First-principles data

PBEsol gives Ga3AlP2As2 (space group Fmm2) (+1.5% equibiaxial strain in (100)) an energy relative to the unstrained cell of 4.539 meV/atom and a mean in-plane stress, positive in tension of 2.416 GPa.
GFN1-xTB (tight binding) predicts that spinel Si3N4 (+1.5% equibiaxial strain in (111)) has an energy relative to the unstrained cell of 7.131 meV/atom and a mean in-plane stress, positive in tension of 8.211 GPa.
MACE-MPA-0 (machine-learned potential) gives AuVF6 (space group R-3) (+3% strain along the [0001] axis, no transverse cell relaxation) an energy relative to the unstrained cell of 0.468 meV/atom and a uniaxial stress, positive in tension of 0.278 GPa.
rev-vdW-DF2 gives HgGaBr4 (space group P-1) (+1.5% biaxial strain in the (001) plane) an energy relative to the unstrained cell of 0.670 meV/atom and a mean in-plane stress, positive in tension of 0.307 GPa.
MACE-MPA-0 (machine-learned potential) gives Cs2NaMnH6 (space group P-3m1) (+1.5% biaxial strain in the (0001) plane) an energy relative to the unstrained cell of 1.422 meV/atom and a mean in-plane stress, positive in tension of 0.784 GPa.
MACE-MPA-0 (machine-learned potential) predicts that NpOSe (space group P4/nmm) (+2.4% strain along the [100] axis, no transverse cell relaxation) has an energy relative to the unstrained cell of 5.341 meV/atom and a uniaxial stress, positive in tension of 3.976 GPa.
SevenNet-l3i5 (machine-learned potential) predicts that YCuO3 (space group R-3c) (-0.8% biaxial strain in the (0001) plane) has an energy relative to the unstrained cell of 1.337 meV/atom and a mean in-plane stress, positive in tension of -2.454 GPa.
MACE-MPA-0 (machine-learned potential) gives ordered Fe3Sn0.5Si0.5 (space group P4/mmm) (uniaxial strain ε = +2.4% along [110]) an energy relative to the unstrained cell of 1.967 meV/atom and a uniaxial stress, positive in tension of 2.047 GPa.